alpha-magnesium nitride, v_N migration, ion charge: -3, path: the easiest by HSE06 on a learned potential's paths -> Em 2.29 eV
T2-phase Ta5GeB2, (110) facet, terminated by 2 Ta over Ta2Ge2 by r²SCAN -> vacuum work function 4.07 eV
BiInTeS2 in P21/m, Bi-on-In antisite (BiIn) by HSE06 (remark: further charges may be stable) -> (+2/0) CTL above the VBM 0.71 eV, (+2/0) CTL below the CBM 0.90 eV
Al3TiN4 in Pm-3m, (110) facet, terminated by half a layer of Al2N2 over AlTiN2 by r²SCAN -> direction-averaged surface stress (tensile positive) 3.0 N/m